Simulation summary

DFT-PBEsol run on ScInAl2N4 in R-3m finished: direction-averaged hole mass m_h (harmonic mean) = 0.689 m0, Voigt–Reuss–Hill shear modulus = 147.9 GPa, modulus of elasticity (Hill average) = 363.6 GPa, C11 = 442.5 GPa, C12 = 130.2 GPa
SG4 run on Ba8P4SO in C2/m, #12 (remark: doubtful) finished: direction-averaged hole mass m_h (harmonic mean) = 0.665 m0
TASK run on MgHgTe2 in Pmn21 finished: direction-averaged hole mass m_h (harmonic mean) = 0.296 m0
DFT-PBEsol run on Ag2CaSiSSe3 in Cm, #8 finished: direction-averaged hole mass m_h (harmonic mean) = 0.570 m0
AM05 run on CsTlPb2Cl6 in R3, #146 finished: direction-averaged hole mass m_h (harmonic mean) = 0.352 m0
mBJ run on Mg2SnGeP4 in I-4 finished: direction-averaged hole mass m_h (harmonic mean) = 0.423 m0
vdW-DF3-opt1 run on CaSr2Sb2 in P-3m1, #164 finished: direction-averaged hole mass m_h (harmonic mean) = 0.267 m0, Voigt–Reuss–Hill shear modulus = 14.65 GPa, modulus of elasticity (Hill average) = 38.52 GPa, C11 = 55.49 GPa, C12 = 31.92 GPa
BEEF-vdW run on CsMgAs in P4/nmm finished: direction-averaged hole mass m_h (harmonic mean) = 0.728 m0, Voigt–Reuss–Hill shear modulus = 13.53 GPa, modulus of elasticity (Hill average) = 31.94 GPa, C11 = 53.17 GPa, C12 = 6.56 GPa
DFT-PBEsol run on In6AlP7 in R3m, #160 finished: direction-averaged hole mass m_h (harmonic mean) = 0.162 m0, Voigt–Reuss–Hill shear modulus = 33.66 GPa, modulus of elasticity (Hill average) = 86.89 GPa, C11 = 120.9 GPa, C12 = 46.77 GPa
DFT-r2SCAN run on Ag2TlPO4 in I-42m, #121 finished: direction-averaged hole mass m_h (harmonic mean) = 1.385 m0
TM run on CaZnOTe in P6_3mc, #186 finished: direction-averaged hole mass m_h (harmonic mean) = 0.324 m0
DFT-PBEsol run on ordered GaP0.6As0.4 in Imm2, #44 finished: direction-averaged hole mass m_h (harmonic mean) = 0.169 m0, Voigt–Reuss–Hill shear modulus = 48.97 GPa, modulus of elasticity (Hill average) = 121.6 GPa, ν_VRH = 0.241, empirical-model Hv = 7.394 GPa
DFT-r2SCAN run on AgHg2ScSe3S in Cm, #8 (remark: doubtful) finished: direction-averaged hole mass m_h (harmonic mean) = 0.682 m0
N12 run on Li2GaRhO4 in P2/m, #10 finished: direction-averaged hole mass m_h (harmonic mean) = 2.080 m0
DFT-PBEsol run on ordered ZnS0.25Se0.5Te0.25 in Amm2, #38 finished: direction-averaged hole mass m_h (harmonic mean) = 0.216 m0, Voigt–Reuss–Hill shear modulus = 28.23 GPa, modulus of elasticity (Hill average) = 73.61 GPa, maximum zone-centre vibrational frequency of the computational cell = 281.9 cm^-1, ν_VRH = 0.304, aggregate compressional wave velocity V_P = 4.367 km s⁻¹
DFT-PBEsol run on Ca2MgS3 in Immm, #71 finished: direction-averaged hole mass m_h (harmonic mean) = 0.491 m0, Voigt–Reuss–Hill shear modulus = 42.87 GPa, modulus of elasticity (Hill average) = 105.6 GPa, ν_VRH = 0.232, aggregate compressional wave velocity V_P = 6.771 km s⁻¹
optB88-vdW run on ordered Mg0.25Cd0.25Zn0.5Te in Amm2, #38 finished: direction-averaged hole mass m_h (harmonic mean) = 0.181 m0
DFT-r2SCAN run on NaGaSe2 in I4/mcm, #140 finished: direction-averaged hole mass m_h (harmonic mean) = 0.637 m0, maximum zone-centre vibrational frequency of the computational cell = 282.6 cm^-1
mBJ run on GaAl5P5As in Cm, #8 finished: direction-averaged hole mass m_h (harmonic mean) = 0.417 m0
SOGGA11 run on K3AuSeS in R3c, #161 (remark: doubtful) finished: direction-averaged hole mass m_h (harmonic mean) = 5.410 m0
DFT-r2SCAN run on AgSrCO3F in P-6m2, #187 (remark: doubtful) finished: direction-averaged hole mass m_h (harmonic mean) = 1.949 m0
AM05 run on ordered BeHgS0.5Te1.5 in Pmm2, #25 (remark: doubtful: the gap is so narrow that the bands may be inverted) finished: direction-averaged hole mass m_h (harmonic mean) = 0.090 m0
DFT-PBEsol run on ordered AlAs0.25P0.75 in Amm2, #38 finished: direction-averaged hole mass m_h (harmonic mean) = 0.313 m0, Voigt–Reuss–Hill shear modulus = 44.35 GPa, modulus of elasticity (Hill average) = 113.0 GPa, ν_VRH = 0.273, empirical-model Hv = 6.697 GPa
r2SCAN+rVV10 run on ScZn2SbSO5 in P1, #1 finished: direction-averaged hole mass m_h (harmonic mean) = 1.308 m0, formation energy referenced to the R3 phases of ScZn2SbO6 and ScZn2SbS6 = 61.03 meV atom⁻¹